Simulation summary

Formula  Space group  System  Functional  Remark  Result
Ta4IrC2  Cmcm  neutral Ta-on-Ir antisite, 42-atom cell  DFT-PBEsol  -  D(E) averaged from about 0.4 eV below to about 0.4 eV above E_F 0.458 states/eV per atom
Ba2Pd3AgSb4  P-4m2  neutral B interstitial, 30-atom cell  r2SCAN+rVV10  -  D(E) averaged from about 0.4 eV below to about 0.4 eV above E_F 0.354 states/eV per atom
Sc3Au2CuZn3  P31m  neutral Sc-on-Au antisite, 27-atom cell  DFT-PBEsol  -  D(E) averaged from about 0.4 eV below to about 0.4 eV above E_F 0.703 states/eV per atom
Mg2CoIrSn2  No. 115  -  DFT-r2SCAN  -  D(E) averaged from about 0.4 eV below to about 0.4 eV above E_F 0.448 states/eV per atom; Voigt–Reuss–Hill shear modulus 36.71 GPa; Young's modulus (Voigt–Reuss–Hill average) 96.67 GPa; enthalpy of mixing ΔH_mix from the P4/nmm end members MgCoSn and MgIrSn 8.348 meV atom⁻¹; polycrystalline Poisson's ratio ν (Hill average) 0.317
Mg3Y3Pt2Cu  No. 157  neutral yttrium vacancy, periodic cell with 27 atoms  DFT-PBEsol  -  D(E) averaged from about 0.4 eV below to about 0.4 eV above E_F 0.678 states/eV per atom
Ca2Zn3  No. 71  substitutional aluminum impurity at the zinc site (site 1 of 2), x_Al = 8.33%  HISS  -  D(E) averaged from about 0.4 eV below to about 0.4 eV above E_F 0.393 states/eV per atom
Sr3Zn11  No. 71  substitutional tantalum impurity at the strontium site (17-fold site), x_Ta = 16.7%  rev-vdW-DF2  -  D(E) averaged from about 0.4 eV below to about 0.4 eV above E_F 0.398 states/eV per atom
CaLa3Pt8  No. 8  substitutional potassium impurity at the lanthanum site (next to 1 Ca, 3 La and 12 Pt), 1/9 substitution  DFT-HSE06  -  D(E) averaged from about 0.4 eV below to about 0.4 eV above E_F 0.462 states/eV per atom
HfZrCTe  P-3m1  Ti substituting for Hf, 1 in 8  DFT-r2SCAN  -  D(E) averaged from about 0.4 eV below to about 0.4 eV above E_F 0.264 states/eV per atom
Sc2Zn3Al  No. 194  neutral zinc vacancy, periodic cell with 36 atoms  DFT-r2SCAN  -  D(E) averaged from about 0.4 eV below to about 0.4 eV above E_F 0.718 states/eV per atom
Sn4Si4C3Ge5  No. 1  substitutional arsenic impurity at the germanium site (site 1 of 5), 1/10 substitution  DFT-PBEsol  -  D(E) averaged from about 0.4 eV below to about 0.4 eV above E_F 0.165 states/eV per atom
InSn  No. 187  substitutional cadmium impurity at the indium site, 1/18 substitution  DFT-PBEsol  doubtful  D(E) averaged from about 0.4 eV below to about 0.4 eV above E_F 0.492 states/eV per atom